| crystal | system | method | remark | result |
|---|---|---|---|---|
| clean Mo(110) surface | reaction Ru(EtCp)2 → C14H17Ru* + H* (by C-H scission; Ru(EtCp)2 = bis(ethylcyclopentadienyl)ruthenium) at a full inhibitor layer of 3-hexyne (bound by hexyne → C6H9* + ½ H2; 3.3 per nm²), supercell area of 1.54 nm² | optB88-vdW//r2SCAN+rVV10 | not checked against measurements; an unconfirmed saddle; the inhibitors move aside, over an unknown barrier | transition-state level, with the zero of energy at the separated reactants 1.24 eV; barrier height measured from the adsorbed state 2.22 eV; ΔETS, inhibited minus uninhibited surface, each at its best site 3.73 eV |
| amorphous InGaZnO4 with 6.9 OH per nm² | N atom (bonded to 2 C and Ti; accepting an H bond from O; one of 3 alike) of intact adsorbed Ti(NMe2)4, coverage 0.86 per nm² | r2SCAN ΔSCF on r2SCAN+rVV10 geometries | not checked against measurements; one small patch, and a learned potential made the glass; the surface is metastable, as it has a lower form | shift in nitrogen 1s binding energy from that of nitrogen bonded to 2 C and Ti in gaseous tetrakis(dimethylamino)titanium -0.35 eV; initial-state part of the N 1s shift (relative to N bonded to 2 C and Ti in gaseous Ti(NMe2)4) 0.68 eV; final-state (screening) part of the N 1s shift (relative to N bonded to 2 C and Ti in gaseous Ti(NMe2)4) -1.03 eV |
| adsorbed WF6 on hydroxylated bixbyite-type Y2O3(111), 3.1 bridging OH/nm² | molecular adsorbate, areal density 0.52 nm⁻² | HSE06-D3//r2SCAN+rVV10 | not checked against measurements; a bond of the surface opens | E_ads (negative for stable adsorption) -3.55 eV |
| AlHCl2 adsorbed on θ-CuAl2(001) with Al termination | - | r2SCAN+rVV10//rev-vdW-DF2 | the same calculation in rev-vdW-DF2 missed its lab check on binding energies | ΔG of adsorption at 200 °C and a pressure of 10 Pa, harmonic adsorbate model -0.62 eV; ΔG of adsorption at 300 °C and a pressure of 10 Pa, harmonic adsorbate model -0.37 eV; ΔG of adsorption at 400 °C and a pressure of 10 Pa, harmonic adsorbate model -0.12 eV |
| MgO | F interstitial, at the lowest point of the migration energy curve | DD-r2SCAN | not checked against measurements | relaxation volume in charge state +1 with the Fermi level at the valence band maximum 14.4 Å³; relaxation volume at charge +1, Fermi level at the bottom of the conduction band 24.8 Å³ |
| *SiHF3 → *SiHF2 + *F on t-MoSi2(112) (tetragonal phase, Si-terminated) | - | rev-vdW-DF2 | - | breaking F-Si bond distance at the TS 1.78 Å; imaginary frequency of the transition state (magnitude, rigid slab) 126 cm-1; q_ads(TS), net Bader charge -0.38 e; ZPVE correction to the forward barrier height -0.04 eV |
| amorphous Si3N4 with 4.3 NH2 and 4.3 NH per nm² | reaction N-H* + Ti(NMe2)4 → N-Ti(NMe2)3* + HNMe2 (Ti(NMe2)4 = tetrakis(dimethylamido)titanium), 1.16 nm² cell, gas at 10 Pa | transition-state theory on ωB97M-V//r2SCAN+rVV10 | r2SCAN+rVV10 missed its lab check on sticking probabilities; its edge-sharing tetrahedra may be unusually reactive; one patch of a glass that a learned potential made; the slab has a lower form | base-10 logarithm of the per-site net rate in s⁻¹ at 150 °C, assuming no competing reactions 0.2; base-10 logarithm of the per-site net rate in s⁻¹ at 250 °C, assuming no competing reactions -0.7; base-10 logarithm of the per-site net rate in s⁻¹ at 350 °C, assuming no competing reactions -1.2; base-10 logarithm of the per-site net rate in s⁻¹ at 450 °C, assuming no competing reactions -1.5 |
| reaction CH2C(C)CH* → CH2CC* + CH* on Al-terminated RuAl(100) precovered with 1.9 tmm per nm² | 1.07 nm² cell, tmm: trimethylenemethane | rev-vdW-DF2 | the barrier may be far too high, as the path may not begin at the reactant's lowest pose | TS bond distance of the cleaving C–C bond 2.23 Å; imaginary frequency of the transition state (magnitude, rigid slab) 280 cm-1; q_ads(TS), net Bader charge -3.69 e; ZPVE correction to the forward barrier height -0.11 eV |
| sublimation reaction 1/2 W2(O2CCF3)4(s) = WC4F6O4(g) | molecules joined by long bonds, space group P-1, 1 formula unit per primitive cell, hypothetical packing copied from the Mo analogue | r2SCAN-D4//rev-vdW-DF2 | the same calculation in rev-vdW-DF2 missed its lab check on differences between like compounds | static sublimation energy without vibrational contributions 423.1 kJ mol⁻¹; enthalpy of sublimation at 298 K 415.6 kJ mol⁻¹ |
| the gas-phase dissociation MoHF⁻ → MoH + F⁻ | - | ωB97M-V//ωB97X-D3(BJ) | not checked against measurements | energy change on dissociation at 0 K 2.97 eV |
| gas-phase reaction TiEt4 + H2O → TiEt3(OH) + C2H6 | - | transition-state theory on ωB97M-V//PBE0-D3(BJ) | not checked against measurements; the barrier from the reactants' complex may be much higher | log10 of the pseudo-first-order rate constant in s⁻¹ at 100 Pa of co-reactant and 200 °C -0.6; log10 of the pseudo-first-order rate constant in s⁻¹ at 100 Pa of co-reactant and 300 °C -0.3; log10 of the pseudo-first-order rate constant in s⁻¹ at 100 Pa of co-reactant and 400 °C 0.0 |
| an isolated pair of neutral Co and La atoms | lowest electronic state found, relative to the separate atoms | scalar-relativistic ωB97M-V | not checked against measurements | interaction energy at a separation of 0.3 Å 9205.8 eV; interaction energy at a separation of 0.35 Å 6170.0 eV; interaction energy at a separation of 0.4 Å 4318.6 eV; interaction energy at a separation of 0.45 Å 3040.5 eV; interaction energy at a separation of 0.5 Å 2163.2 eV; interaction energy at a separation of 0.6 Å 1173.8 eV |
| gaseous CoCl3 | name: cobalt trichloride | binary-encounter-Bethe (BEB) theory on Hartree-Fock orbitals with an ωB97M-V threshold | not checked against measurements; Hartree-Fock's electronic state may differ from DFT's | ionization rate constant Kiz for Maxwellian electrons at Te = 2 eV 1.2e-16 m³/s; ionization rate constant Kiz for Maxwellian electrons at Te = 3 eV 1.4e-15 m³/s; ionization rate constant Kiz for Maxwellian electrons at Te = 5 eV 1.2e-14 m³/s; ionization rate constant Kiz for Maxwellian electrons at Te = 10 eV 7.1e-14 m³/s |
| polar orthorhombic (Pca21) ZrO2 with Ba on 3.12% of the cation sites and compensating vacancies on 1.56% of the O sites | -3% biaxially strained (001) film, disorder represented by a single Zr31BaO63 SQS, concerted polarization flip via Pbcm as the oxygens pass between cations from one side of their plane to the other | r2SCAN+rVV10 | this method missed its lab check; real films switch at far lower fields | Ec,int from the path's maximum slope, forward direction 16.8 MV/cm; ideal coercive field from the steepest point of the switching energy profile, backward 15.0 MV/cm |
| amorphous mixed oxide of indium, gallium and zinc in the atomic proportions 1:3:6 | Ga atom (bonded to 4 O at 1.79 to 1.91 Å), no defects, quench #3 | HSE06 on r2SCAN geometries | such values missed their lab check; a learned potential made the glass | NQCC C_Q for Ga-71 -19.4 MHz |
| the intermediate in the aqueous cleavage of the Al-N bond of Al(OH)2(H2O)-NHAl(OH)2(H2O) (a cluster model of AlN) by Cl⁻ | 3 further explicit waters, etchant at 1 mol/L, a path on which the metal first binds the new group; at this point: with the bond whole and a new group other than water on the metal | ωB97M-V/SMD//B3LYP-D4 | - | Wiberg bond index of the Al–N bond to the leaving group 0.46; IAO partial charge of the central Al 1.37 e; charge of the departing N atom in the intrinsic atomic orbital basis -1.06 e; Wiberg bond index of the newly formed Al–Cl bond 0.77 |